InGa₂As₃ (P3m1, no. 156), +1.6% biaxial (101̄0) strain at constant perpendicular cell length; PET-MAD-S 1.6+D3(BJ) (machine-learned potential); E_strain 5.696 meV per atom; average in-plane stress (tensile positive) 2.259 GPa